Simulation summary

GeSb₂S₂Te₂, 2D sheet, in-plane strain: -1.6%, biaxial by rVV10 -> lowest zone-center optical phonon frequency (negative if imaginary) 32.76 cm⁻¹
PbGe2Si5 (R3m) by GFN1-xTB (tight binding) -> lowest zone-center optical phonon frequency (negative if imaginary) 30.82 cm⁻¹
rhombohedral SnPbGe₂ (No. 160) by PET-OMat-S (machine-learned potential) -> lowest zone-center optical phonon frequency (negative if imaginary) 31.35 cm⁻¹
tetragonal CsLuSn₂O₆ (No. 121) by SevenNet-l3i5 (machine-learned potential) -> lowest zone-center optical phonon frequency (negative if imaginary) -179.6 cm⁻¹
O3-type potassium chromite by PET-OMat-S (machine-learned potential) (remark: not the ground state) -> lowest zone-center optical phonon frequency (negative if imaginary) 126.9 cm⁻¹
BaB6 (Pm-3m), -2.4% biaxial strain in the (110) plane by PBE+D3(BJ) -> lowest zone-center optical phonon frequency (negative if imaginary) 190.6 cm⁻¹
rhombohedral Sn₃PtS₈ (No. 166), -0.8% (0001) biaxial strain by DFT (PBEsol) -> lowest zone-center optical phonon frequency (negative if imaginary) 66.08 cm⁻¹
tausonite (strontium titanate), +4.5% (001) biaxial strain by DFT (LDA) -> lowest zone-center optical phonon frequency (negative if imaginary) -261.0 cm⁻¹
monoclinic CuSbCl₄ (No. 12) by PET-OMAD-S+D3(BJ) (machine-learned potential) -> lowest zone-center optical phonon frequency (negative if imaginary) -75.68 cm⁻¹
tetragonal ScCu₂ (No. 139) by RPBE -> lowest zone-center optical phonon frequency (negative if imaginary) 156.5 cm⁻¹
trigonal GeSSe (No. 156) by r2SCAN+rVV10 -> lowest zone-center optical phonon frequency (negative if imaginary) 150.0 cm⁻¹
tetragonal nickel oxide (NiO) (No. 129) by DFT (LDA) -> lowest zone-center optical phonon frequency (negative if imaginary) 178.9 cm⁻¹
PdNiSi4 (R-3m) by PET-OMat-S (machine-learned potential) -> lowest zone-center optical phonon frequency (negative if imaginary) 60.17 cm⁻¹
PbSi2CGe2 (Imm2) by PET-OMat-S (machine-learned potential) (remark: doubtful: it relaxed to a cell whose proportions differ from the given one's by over 8%) -> lowest zone-center optical phonon frequency (negative if imaginary) 44.02 cm⁻¹
tetragonal ordered K₀.₅Na₀.₅LiSe (No. 99) by DFT (PBE) -> lowest zone-center optical phonon frequency (negative if imaginary) 75.86 cm⁻¹, mean high-frequency relative permittivity 4.314, directionally averaged long-wavelength refractive index 2.077, linear birefringence (e-ray index minus o-ray index) -0.031
tetragonal NaBiHf₂O₆ (No. 121) by PET-OMat-S (machine-learned potential) -> lowest zone-center optical phonon frequency (negative if imaginary) -161.3 cm⁻¹
orthorhombic ordered Hf₀.₅Zr₀.₅WO₄ (No. 21) by SevenNet-l3i5 (machine-learned potential) (remark: doubtful: it relaxed to a cell whose proportions differ from the given one's by over 8%) -> lowest zone-center optical phonon frequency (negative if imaginary) -95.87 cm⁻¹
Mg5ZnSe6 (P4/mmm) by DFT (PBEsol) -> lowest zone-center optical phonon frequency (negative if imaginary) -43.46 cm⁻¹
Zn5S4Te (I-4m2) by Stillinger-Weber (force field) -> lowest zone-center optical phonon frequency (negative if imaginary) 52.03 cm⁻¹
wurtzite cadmium selenide, uniaxial [0001] strain of -2% by DFT (PBE) -> lowest zone-center optical phonon frequency (negative if imaginary) 35.35 cm⁻¹
B2 TiRu, -0.8% (110) biaxial strain by SevenNet-l3i5 (machine-learned potential) -> lowest zone-center optical phonon frequency (negative if imaginary) 146.9 cm⁻¹
rhombohedral AlGaCO (No. 160) by MACE-MPA-0 (machine-learned potential) -> lowest zone-center optical phonon frequency (negative if imaginary) 132.9 cm⁻¹
trigonal LiAu₂ (No. 164), (0001)-plane biaxial strain: +3.6%, cell clamped out of plane by DFT (PBEsol) -> lowest zone-center optical phonon frequency (negative if imaginary) 36.52 cm⁻¹
orthorhombic ordered Si₀.₅Ge₀.₅ (No. 53), -3% (001) biaxial strain by PET-MAD-S 1.6 (machine-learned potential) -> lowest zone-center optical phonon frequency (negative if imaginary) 81.67 cm⁻¹